Calculated properties

LaGaO3(001)/rhombohedral LaAlO3(10-14)
functional: r2SCAN+rVV10
work of separation per unit area: 3.56 J/m2
smallest cross-interface atomic separation: 1.89 Å
interface dipole barrier: 0.194 eV

P-3m1 CaI2(0001) on P-31m PbSb2O6(11-20)
functional: r2SCAN+rVV10 with HSE06 band edges
barrier height for holes going from CaI2 to PbSb2O6: 0.859 eV
barrier height for electrons going from PbSb2O6 to CaI2: 1.92 eV

MgO(100) contacted by Gd2BiO2(103)
functional: r2SCAN+rVV10 with HSE06 band edges
remark: this method failed a lab check: a barrier's change between two metals on one substrate; 4f levels left out
n-type barrier height: 3.07 eV
p-type barrier height: 3.62 eV

Cmce CoGe2(110) on P-3m1 MgCl2(0001)
functional: r2SCAN+rVV10
smallest cross-interface atomic separation: 3.30 Å
interface dipole barrier: 0.424 eV

Eu/CdSe(10-10)
functional: r2SCAN
interfacial energy: -3.88 J/m2

monolayer ZrSe2 stacked on monolayer TeO2
functional: HSE06 with r2SCAN's spin-orbit shift
calculated band gap Eg of TeO2: 3.67 eV
calculated band gap Eg of ZrSe2: 1.08 eV

hexagonal MoS2(0001)/InP(110) heterostructure, lattice match 3
functional: r2SCAN+rVV10 with HSE06 band edges
barrier height for holes going from MoS2 to InP: -0.0745 eV
barrier height for electrons going from InP to MoS2: -0.0102 eV

P-3m1 SrMg2As2(0001) on Fm-3m CeO2(111)
functional: r2SCAN+rVV10
work of separation per unit area: 0.904 J/m2
smallest cross-interface atomic separation: 2.02 Å
interface dipole barrier: -0.347 eV